Computed values

H impurity at the Σ9 (221)[1-10] symmetric tilt grain boundary in body-centered cubic W, most stable interstitial site, solute coverage of 1 atom per 0.90 nm² / DFT-r2SCAN (remark: this method missed its lab check) / segregation energy from an interstitial site in bulk W (negative if bound) -0.96 eV